Computed values

crystal & space group & case & method & result \\
\hline
trigonal CaCd$_{2}$Sb$_{2}$ & P-3m1, no. 164 & (10-11) surface, 7.1-Å-thick slab & DFT-PBEsol & calculated band gap E$_{g}$ 0.81 eV \\
rhombohedral YSc$_{6}$N$_{7}$ & R-3m, no. 166 & oxygen-on-nitrogen substitution (site 4 of 4), doped with 4.76% oxygen & DFT-r2SCAN & a-axis length 3.227 Å; unit cell dimension c 55.35 Å; mean dopant–neighbour distance over the 6 closest atoms 2.316 Å; relative variation of the volume per atom -0.247 % \\